formula  symmetry  case  method  remark  result
diamond cubic Si  Fd-3m  Se on Si's site, in its lowest form at each charge  DD-r²SCAN  -  V_rel (q = 0) 4.2 Å³; formation energy sensitivity to equibiaxial tensile strain in the (001) plane for the defect with charge 0, ∂E_form/∂ε -33 meV/%; strain derivative of the defect formation energy under uniaxial tension along [110], charge state 0 -15 meV/%
C54 TiSi2  Fddd  Pd on Ti's site  DFT-PBEsol  not checked against measurements  relaxation volume -0.9 Å³; strain derivative of the formation energy under tensile biaxial strain in the (001) plane 23 meV/%; dE_f/dε (uniaxial stress ∥ [100], tensile ε > 0) 30 meV/%
beta-Si3N4  -  pair made of a silicon-on-nitrogen antisite defect and a nitrogen vacancy defect, most favourable atomic arrangement for each defect charge  DD-r²SCAN  not checked against measurements  V_rel (q = 0) 11.7 Å³; formation energy sensitivity to equibiaxial tensile strain in the (001) plane for the defect with charge 0, ∂E_form/∂ε -270 meV/%; dE_f/dε for uniaxial stress ∥ [100] (ε > 0 in tension, q = 0, min. over orientations) -374 meV/%; strain derivative of the defect formation energy for uniaxial stress along [100] (tensile strain positive), charge state 0, maximum over defect orientations 97 meV/%
monoclinic ZrO2  -  arsenic-on-zirconium substitution, most favourable atomic arrangement for each defect charge  DFT-HSE06  not checked against measurements  V_rel (q = +1, E_F = VBM) -4.1 Å³; defect relaxation volume in charge state +1 at E_F = E_CBM -4.6 Å³; rate of change of the formation energy with equibiaxial tensile strain in (001), charge +1, Fermi level at the top of the valence band 256 meV/%; strain sensitivity of the charged-state formation energy at the VBM, q = +1, uniaxial tensile stress along [100], signed per unit tensile strain 71 meV/%
wurtzite GaN  P63mc  technetium-on-gallium substitution, most favourable atomic arrangement for each defect charge  DD-r²SCAN  not checked against measurements  V_rel (q = 0) 3.9 Å³; formation energy sensitivity to equibiaxial tensile strain in the (001) plane for the defect with charge 0, ∂E_form/∂ε -108 meV/%; strain derivative of the defect formation energy under uniaxial tension along [100], charge state 0 -36 meV/%
4H-SiC  -  interstitial carbon, most favourable atomic arrangement for each defect charge  DFT-r2SCAN  not checked against measurements  V_rel (q = +2, E_F = VBM) 11.4 Å³; defect relaxation volume in charge state +2 at E_F = E_CBM 12.1 Å³; rate of change of the formation energy with equibiaxial tensile strain in (001), charge +2, Fermi level at the top of the valence band -380 meV/%; rate of change of the formation energy with uniaxial-stress tensile strain along [100], q = +2, Fermi energy at the valence band edge, lowest value over orientations -177 meV/%; maximum strain derivative of the defect formation energy over orientations, uniaxial tension along [100], charge state +2, Fermi level at the VBM -103 meV/%
Ru2Si  Pnma  substitutional O (O_Ru) in the off-centre configuration, 4c ruthenium site, first neighbor a silicon atom 2.45 Å away  DFT-r2SCAN  -  relaxation volume in a 192-site supercell 0.1 Å³; shortest defect–Si distance 1.77 angstrom; O defect-atom offset from the site center, Δr 1.05 angstrom; Bader charge of the O defect atom -1.24 e
bixbyite In2O3  -  iron-on-indium substitution, most favourable atomic arrangement for each defect charge  DD-r²SCAN  not checked against measurements  V_rel (q = 0) -6.6 Å³
rutile GeO2  P42/mnm  N on O's site, in its lowest form at each charge  DD-r²SCAN  not checked against measurements  V_rel (q = -1, E_F = VBM) 2.9 Å³; defect relaxation volume in charge state -1 at E_F = E_CBM -5.5 Å³; rate of change of the formation energy with equibiaxial tensile strain in (001), charge -1, Fermi level at the top of the valence band -64 meV/%; strain sensitivity of the charged-state formation energy at the VBM, q = -1, uniaxial tensile stress along [100], signed per unit tensile strain -17 meV/%
diamond (C)  -  magnesium at a substitutional site, most favourable atomic arrangement for each defect charge  DD-r²SCAN  -  V_rel (q = -1, E_F = VBM) 10.9 Å³; defect relaxation volume in charge state -1 at E_F = E_CBM 10.0 Å³; rate of change of the formation energy with equibiaxial tensile strain in (001), charge -1, Fermi level at the top of the valence band -568 meV/%; rate of change of the formation energy with uniaxial-stress tensile strain along [110], q = -1, Fermi energy at the valence band edge, lowest value over orientations -308 meV/%; maximum strain derivative of the defect formation energy over orientations, uniaxial tension along [110], charge state -1, Fermi level at the VBM -254 meV/%
PtSi  Pnma  substitutional B (B_Pt) in the off-centre configuration  DFT-PBEsol  the crystal distorts easily, so it may depend on the cell; a host atom left its site as it relaxed  relaxation volume in a 192-site supercell -0.8 Å³; shortest defect–Si distance 1.99 angstrom; B defect-atom offset from the site center, Δr 0.96 angstrom; Bader charge of the B defect atom -1.68 e
ScSi  Cmcm  interstitial scandium  DFT-r2SCAN  another form has nearly the same energy  relaxation volume in a 192-site supercell 21.1 Å³; shortest defect–Sc distance 2.45 angstrom; Bader charge of the Sc defect atom 0.77 e
InGaZnO4  P2/m  interstitial oxygen, ordered-cation model, ground-state structure for each q  DFT-HSE06  not checked against measurements  V_rel (q = +1, E_F = VBM) 14.5 Å³; defect relaxation volume in charge state +1 at E_F = E_CBM 18.2 Å³
monoclinic HfO2  P21/c  pair made of a fluorine-on-oxygen substitution and a fluorine interstitial defect, most favourable atomic arrangement for each defect charge  DFT-HSE06  not checked against measurements  V_rel (q = -1, E_F = VBM) 3.3 Å³; defect relaxation volume in charge state -1 at E_F = E_CBM 3.2 Å³
rutile SnO2  P42/mnm  interstitial F, in the lowest form on its migration path  DFT-r2SCAN  a rival form or path lies close; not checked against measurements  V_rel (q = +1, E_F = VBM) 6.3 Å³; defect relaxation volume in charge state +1 at E_F = E_CBM 14.9 Å³
cubic Y2O3  Ia-3  pair made of a nitrogen-on-oxygen substitution and an yttrium vacancy defect, most favourable atomic arrangement for each defect charge  DD-r²SCAN  not checked against measurements  V_rel (q = 0) 4.2 Å³